Simulation summary

Formula; Space group; Functional; Remark; ΔE_mix vs. P63/mmc Zr and P63/mmc Ti [meV per atom]
ZrTi; C2/m; WC; doubtful: it includes the strain energy of another functional's geometry; 56.00